potassium palladium selenide (KPdSe) in P2<sub>1</sub>/c, #14 by r2SCAN => rigidity modulus 9 GPa, Young modulus 23 GPa
barium palladium oxide (BaPd<sub>3</sub>O<sub>4</sub>) in Pm-3n, #223 by r2SCAN => rigidity modulus 72 GPa, Young modulus 187 GPa